Calculated properties

With PBEsol ΔSCF on r2SCAN+rVV10 geometries, we obtain for a surface O atom (bonded to H and 3 Ta; 2.5 Å below the adsorbate-free surface's top heavy atom) beside intact adsorbed pyridine on a-Ta<sub>2</sub>O<sub>5</sub> functionalized with OH at 4.7 groups/nm² (coverage = 0.79/nm2) (remark: its lab check passed, but had no case like this; one small patch, and a learned potential made the glass; the surface is metastable, as it has a lower form) an E<sub>B</sub>(O 1s) (adsorbate-free surface E<sub>vac</sub> = 0, calibrated to one experimental line) of 536.89 eV and an oxygen 1s core-electron binding energy shift (ΔCEBE) from the same level in the substrate of 1.55 eV.
With r2SCAN+rVV10, we obtain for the reaction Sb(CH3)3(g) → Sb(CH3)2* + CH3* (dissociative adsorption; Sb(CH3)2 goes to the As atom and CH3 to the Al atom) at two bonded surface atoms (bare Al and bare As) on bare AlAs(110) (in-plane supercell area of 1.36 nm²) (remark: its k-points omit Γ, so the gap may be too wide) a highest occupied level of the slab relative to the vacuum level before the reaction of -5.82 eV and a slab ε<sub>LUMO</sub> referenced to the vacuum level (before reaction) of -3.97 eV.
With r2SCAN+rVV10, we obtain for a free-standing β-Ga<sub>2</sub>O<sub>3</sub> (010) slab (C2/m phase) with 10 cation layers (planes indexed using lattice constants 12.2, 3.0, 5.8 Å, after adsorption of 3 NH<sub>3</sub> on each face of the 69 Å² cell) (remark: not checked against measurements) a mean cation–NH<sub>2</sub> bond distance for 2-fold coordinated NH<sub>2</sub> at the surface of 1.98 angstrom, a mean net Bader charge of NH<sub>2</sub> bridging 2 cations at the surface of -0.47 e, an avg. M–NH<sub>3</sub> bond length (surface NH<sub>3</sub>, bound to 1 cation) of 2.08 angstrom, a mean Bader charge of surface μ_1-NH<sub>3</sub> of 0.08 e, an average surface M–O_2c bond length of 1.86 angstrom and a Bader partial charge averaged over surface oxygen atoms bridging 2 cations of -1.29 e.
With RPBE//rev-vdW-DF2, we obtain for SiH<sub>2</sub>Cl<sub>2</sub> adsorbed on Si-terminated IrSi(011) (axes b < a < c) carrying 19.1 preadsorbed Ir per nm² (in-plane cell area 1.57 nm²) (remark: the same calculation in rev-vdW-DF2 missed its lab check on clean surfaces; the surface itself rearranges; it may split as it lands) an adsorption energy (negative values indicate binding) of 0.14 eV.
With B3LYP-D4/C-PCM, we obtain for the second transition state in the aqueous cleavage of the Sn-O bond of SnF3-OSi(OH)3 (a cluster model of a silicate of Sn) by H2O2 (keeping its O-O bond) (3 further explicit waters, etchant at 1 mol/L, a path on which the metal first binds the new group; at this point: 2 H transfers) a length of the Sn–O bond to the leaving group of 2.130 angstrom and an abs(ν<sub>imag</sub>) of 514 1/cm.
Calculations on F segregated to the (21-31) twin boundary of hcp Ru (1 solute atom per 0.93 nm²) with r²SCAN (remark: not checked against measurements; the host has moments that may be an artifact) yield an E(solute at its most stable site on either fracture surface) − E(solute on a substitutional site in bulk Ru) of -5.63 eV.
With r²SCAN, we obtain for the O<sub>i</sub>–N<sub>Ge</sub> pair in Ge (germanium) (Cs-symmetric defect with net charge +1, using measured cell parameters) an average O–Ge bond length (2 bonds of the defect O, 64-site supercell, single k-point) of 1.774 angstrom, an average N–Ge bond length (2 bonds of the defect N, 64-site supercell, single k-point) of 2.045 angstrom and a total spin magnetic moment of 0 μB.
With LAK on r2SCAN geometries, we obtain for an O atom (bonded to 4 Ga at 1.85 to 2.18 Å) in a-GaZnO (Ga:Zn = 5:1) (quenched sample no. 4, free of defects) (remark: such values missed their lab check; a learned potential made the glass) a ¹⁷O quadrupolar coupling constant C_Q of 4.03 MHz.
Calculations on the prereaction complex for gas-phase formation of NiHCl<sub>2</sub>I from NiCl<sub>2</sub> and HI by oxidative addition (OA) (multiplicity = 3) with PW6B95-D3(BJ)//ωB97X-D3(BJ) (remark: not checked against measurements) yield a H − H(separated reactants) at 298 K of -42.7 kJ mol⁻¹.
With RPBE on r2SCAN geometries, we obtain for substitutional platinum on an titanium site in a-Ru<sub>50</sub>Ti<sub>50</sub> (averaged over the different sites) (remark: not checked against measurements; a learned potential made the glass; only 1 site gave a value; sites were chosen for an easy hop of the host's atom) a solute–vacancy binding energy for an adjacent Ti vacancy (positive = attraction) of 0.09 eV and a hopping barrier to a neighbouring vacant Ti site of 1.05 eV.
Calculations on the Y<sub>Al</sub>–C<sub>O</sub> pair in alpha-aluminum oxide (charge +3, spin 1/2, about C1 symmetry, nucleus: O with 1 C at 1.41 Å, 2 Al at 1.91 to 2.11 Å and 1 Y at 2.39 Å, 1.41 Å from the atom with the most spin) with DD-PBE0 on HSE06 geometries yield an isotropic hyperfine interaction with the oxygen-17 nucleus of -8.70 MHz, an anisotropic part b of the ¹⁷O hyperfine interaction (A∥ = a<sub>iso</sub> + 2b) of -12.7 MHz, a ¹⁷O quadrupolar coupling constant C<sub>Q</sub> of -8.05 MHz and a local spin population from Voronoi analysis of 0.066 electrons.
With ωB97M-V/C-PCM//B3LYP-D4, we obtain for the reaction of H<sub>3</sub>O⁺(aq) with the SiGe model cluster Ge(SiH<sub>3</sub>)<sub>3</sub>-SiH<sub>3</sub> that hydrolyzes the Ge–Si bond (extra explicit H2O: 3, etchant: 1 mol/L, mechanism: dissociative) (remark: this method missed its lab check) a G(reactant complex) − G(separated reactants) at 25 °C of 46.0 kJ mol⁻¹, a Gibbs energy of the first transition state relative to the separated reactants (Ge-Si breaks and 2 H transfers, 25 °C) of 208.1 kJ/mol, a free-energy change at 25 °C from the separated reactants to the intermediate with the bond broken and the site left vacant of 155.0 kJ mol⁻¹, a Gibbs free energy change ΔG on going from the separated reactants to the second TS (Ge–O bond formation) at 25 °C of 177.7 kJ mol⁻¹ and a Gibbs free energy change from the separated reactants to the product complex at 25 °C of 57.7 kJ mol⁻¹.
Calculations on an O vacancy near the interface of nitrided SiO2 on the polar faces of 4H-SiC (2.3 Å into the amorphous SiO2 from interface 1, the Si face, (0001), of 4H-SiC against nitrided SiO2, total charge +1, reaction: Si-H-Si → Si-Si + H on a nearby anion) with HSE06 + transition-state theory with a kT/h prefactor (remark: one path at one site in one model; a higher saddle may be missing; the products have a lower arrangement; not checked against measurements) yield a log10 of the backward rate constant in s⁻¹, including ZPE correction, at 125 °C of -3.5 and a log10 of the backward rate constant in s⁻¹, including ZPE correction, at 400 °C of 3.4.
With r2SCAN-D4/SMD//B3LYP-D4, we obtain for the aqueous cleavage of the Ge-Ge bond of Ge(OGeH3)2(GeH3)-GeH3 (a cluster model of germanium under its native oxide) by HF (3 further explicit waters, etchant at 1 mol/L, associative path) (remark: this method missed its lab check; the change with temperature is unreliable; rough, as its top isn't a saddle; ωB97M-V's barriers for Ge and SiGe are far above those from measured etch rates) a per-bond log10 TST rate (rate in s⁻¹) for 1 M etchant at T = 80 °C of -6.7.
With r2SCAN+rVV10, we obtain for the reaction HBr(g) → Br(surface) + 1/2 H2(g) on Br adsorbed on clean Mo(211), coverage 8.3 nm⁻² (surface area of 0.97 nm² per cell) (remark: this method missed its lab check; r2SCAN+rVV10's magnetism here may be an artefact) an integral reaction energy at this coverage, averaged from zero coverage of -2.40 eV.
Calculations on Al<sub>Y</sub> in cubic yttria [Ia-3, No. 206] (charge -1, spin 1/2, on the Y site with 6 O at a mean 2.28 Å, about C1 symmetry, nucleus: Y with 6 O at 2.22 to 2.38 Å, 3.83 Å from the atom with the most spin) with HSE06 yield a local spin population from Voronoi analysis of 0.097 electrons, a s-orbital spin population in the atom's PAW sphere of 0.004 electrons, a p contribution to the site's PAW-sphere spin magnetisation of 0.014 electrons, an integrated d spin density inside the atomic PAW sphere of 0.044 electrons and an atomic f spin population ρ<sub>f</sub> (PAW sphere) of 0.004 electrons.